According to DFT-r2SCAN, Lu₆VSb₂ (No. 189) has a net magnetization of 0.04 μ_B/atom.

At the r2SCAN+rVV10 level, LiEuF₃ (No. 167) shows a V/N of 11.2 Å^3/atom.

At the DFT-r2SCAN level, Rb₂NaNiF₆ (No. 139) (bands: r2scan) shows an energy width W of the d bands nearest the Fermi level of 2.45 eV, a largest hopping integral in the frontier d bands of 0.029 eV and a variation in orbital energy among the frontier d orbitals of 2.24 eV.

At the DFT-PBEsol level, ordered SmMg₁.₅Zn₀.₅ (No. 166) shows a PBEsol energy gap between non-f states at the valency found in the Hubbard-I limit of 0.0 eV.

According to DFT-r2SCAN, Tl₂SnTe₅ (No. 140) has a ρ of 6.96 g cm⁻³, an energy relative to the most stable decomposition products of 5 meV atom⁻¹ and a cohesive energy per atom of 2.59 eV per atom. In experiments on it, the density is 7.4 g/cm³ (tetragonal, X-ray density).

At the r2SCAN with spin-orbit coupling level, BaSrAg₂As₂ (No. 164) shows a valence-band-edge spin splitting calculated with r²SCAN of 0.000 meV, an αR (VBM, r2SCAN) of 0.00 eV Å, a r²SCAN spin-splitting energy ΔE at the CBM of 0.000 meV, a r2SCAN Rashba coefficient αR at the CBM of 0.00 eV Å and a ΔE_valley (VBM, r2SCAN) of 0.000 meV.

According to DFT-r2SCAN, ordered LiIn₀.₅Ga₀.₅ (No. 194) has a ρ of 4.27 g cm⁻³, a cohesive energy per atom of 2.41 eV per atom and an electronic DOS g(EF) of 0.097 per eV per atom.

At the DFT-r2SCAN level, K₃Cd₂IrO₆ (No. 12) (remark: the magnetic order is undecided) shows a largest site-resolved magnetic moment of 0.87 Bohr magnetons, a magnetic polarization J of 0.00 T, an abs((N_↑ − N_↓)/(N_↑ + N_↓)) at EF of 0.0 % and an energy by which FM order is favored over the best competing order of -2 meV per magnetic atom.